Relaxed structures from a DFT study of the aqueous cleavage of the Si-O bond of SiF3-OSO2OH (a cluster model of SiO2 in sulfuric acid) by F⁻; 3 further explicit waters

They can include metastable forms and fragments. Learned potentials proposed many of the starting structures.

An intermediate (4 F, 7 H, 7 O, 1 S and 1 Si atoms, charge -1, singlet), relaxed in B3LYP-D4 in a continuum of water:
20
pbc="F F F"
O -1.672 2.085 1.689
S -1.151 0.839 1.181
O 0.193 0.504 1.91
O -1.996 -0.319 1.395
O -0.782 1.031 -0.262
Si -0.133 0.077 -1.759
F 1.292 0.972 -1.568
F -1.491 -0.881 -1.699
F -0.852 1.259 -2.682
F 0.489 -0.724 -3.086
O -0.73 -2.733 0.836
O 0.663 -1.176 -0.636
O 2.139 1.792 0.9
H -1.255 -3.377 0.335
H 1.467 -0.93 -0.151
H -1.367 -2.052 1.139
H 1.969 1.654 -0.055
H 0.122 -1.851 -0.085
H 2.111 2.753 1.036
H 0.984 1.077 1.562

An intermediate (4 F, 7 H, 7 O, 1 S and 1 Si atoms, charge -1, singlet), relaxed in B3LYP-D4 in a continuum of water:
20
pbc="F F F"
O -0.727 -2.965 -0.917
S 0.097 -1.948 -0.29
O 1.482 -1.929 -0.765
O 0.048 -2.072 1.197
O -0.445 -0.545 -0.626
Si -2.071 0.197 -0.727
F -2.206 -0.309 -2.267
F -2.648 -0.817 0.406
F -3.56 0.974 -0.824
F 0.702 -0.211 2.576
O -1.297 1.627 -0.34
O 2.586 0.583 -0.776
O 1.005 1.724 0.82
H 0.431 -1.007 1.99
H -1.863 2.413 -0.295
H 0.1 1.729 0.346
H 2.268 -0.354 -0.799
H 3.496 0.544 -0.441
H 0.909 1.077 1.572
H 1.694 1.287 0.159

An intermediate (4 F, 7 H, 7 O, 1 S and 1 Si atoms, charge -1, singlet), relaxed in B3LYP-D4 in a continuum of water:
20
pbc="F F F"
O -1.179 -1.613 2.377
S -1.21 -0.27 1.83
O -2.266 -0.069 0.843
O -1.086 0.798 2.792
O 0.206 -0.201 0.965
Si 1.298 1.338 0.217
F -0.112 2.202 0.209
F 2.495 0.182 0.154
F 2.214 2.521 -0.492
F 1.668 1.757 1.774
O 0.716 -2.429 -0.151
O 0.767 0.703 -1.448
O -1.679 0.13 -1.819
H 1.306 -0.015 -1.819
H 0.897 -2.289 -1.095
H 0.405 -1.116 0.517
H -0.035 -3.046 -0.129
H -0.229 0.49 -1.629
H -2.171 0.872 -2.205
H -2.005 0.054 -0.89

An intermediate (4 F, 7 H, 7 O, 1 S and 1 Si atoms, charge -1, singlet), relaxed in B3LYP-D4 in a continuum of water:
20
pbc="F F F"
O -1.156 -1.624 2.384
S -1.198 -0.295 1.805
O -2.238 -0.138 0.792
O -1.116 0.797 2.745
O 0.232 -0.211 0.969
Si 1.319 1.362 0.22
F -0.106 2.199 0.19
F 2.531 0.224 0.184
F 2.224 2.557 -0.479
F 1.652 1.787 1.783
O 0.653 -2.351 -0.341
O 0.816 0.7 -1.439
O -1.634 0.185 -1.855
H 1.336 -0.052 -1.769
H 0.001 -2.421 -1.058
H 0.403 -1.099 0.464
H 0.539 -3.158 0.186
H -0.182 0.518 -1.641
H -2.114 0.949 -2.21
H -1.964 0.072 -0.932
